First-principles data

r2SCAN meta-GGA predicts that rhombohedral PbGa2Sb2O7 (space group R32) has a m_e* (DOS) of 3.6 m0, a CB effective density of states at room temperature of 1.7e+20 per cm³, an energy offset of the second conduction band from the first of 0.88 eV, a hole effective mass m_h* of 0.94 m0, a m*_DOS,h of 0.94 m0 and a N_v at room temperature of 2.3e+19 per cm³.